First-principles data

formula  space group  system  method  remark  result
orthorhombic SnCa₂  -  Fe atom occupying a Ca lattice site, Wyck. 4c, x/a = 0.16, y/b = 0.25, z/c = 0.57  r2SCAN with HSE06 band edges  -  ε(0/-1) − E_v 0.21 eV; E_c − ε(0/-1) 0.18 eV
monoclinic Cu₁₀Te₄S₁₃  Cm  Sb atom occupying a Te lattice site, lattice site 2a (0.21 0 0.53), growth environment most favourable for its incorporation  r2SCAN with HSE06 band edges  -  formation energy for E_F in the middle of the band gap 0.19 eV
monoclinic NbGaO₄  C2/m  O vacancy, Wyckoff site 4i, x = 0.14, y = 0, z = 0.02  r2SCAN with HSE06 band edges  -  unpaired electron count at charge +2 0.00; unpaired electron count at charge 0 0.00; unpaired electron count at charge -1 1
monoclinic CaN₂F₂ (102̄) surface  C2/m  NF termination above Ca, from the bulk band edges  r2SCAN+rVV10  -  conduction band minimum below the vacuum level 1.99 eV
orthorhombic BiMgSr₂Sb  Cmc2₁  interstitial H, under the most favorable growth conditions for the defect  r2SCAN+rVV10 with HSE06 band edges  -  formation energy in the +1 charge state with the Fermi level at the valence band maximum 1.09 eV; formation energy in the -1 charge state with the Fermi level at the valence band maximum 1.74 eV
orthorhombic Mo₂W (001) surface  Fmmm  Mo termination above W  r2SCAN  -  azimuthally averaged tensile surface stress 2.9 N/m
orthorhombic GaHo₃S₆ (110) surface  Cmc2₁  S termination above Ho, S and S, from the bulk band edges  r2SCAN  4f levels left out  conduction band minimum below the vacuum level 3.59 eV
hexagonal CuLa₃SiSe₇  P6₃  Zr atom occupying a La lattice site  HSE06  -  ε(+1/0) − E_v 1.62 eV; E_c − ε(+1/0) 0.65 eV
monoclinic Mo₂ZnO₇  P2₁  Mo on the Zn site  r2SCAN with HSE06 band edges  -  unpaired electron count at charge +4 0.00; unpaired electron count at charge +3 1; unpaired electron count at charge +2 2; unpaired electron count at charge +1 3; unpaired electron count at charge 0 2; unpaired electron count at charge -1 1
monoclinic Pd₂BaS₄  P2₁/m  S vacancy, 2e position (0.8, 0.25, 0.51), grown under conditions most conducive to this defect  r2SCAN with HSE06 band edges  -  formation energy for E_F in the middle of the band gap 0.59 eV
tetragonal Sc₄CON₂  I4/mmm  -  r2SCAN  -  formation energy per atom -2.16 eV per atom
MgZnS2  Pna21  (110) surface, ending in ZnS over ZnS and, on the other side, ending in ZnS over MgS  r2SCAN  -  mean specific surface energy 0.55 J m⁻²; mean direction-averaged surface stress (tensile positive) 0.0 N/m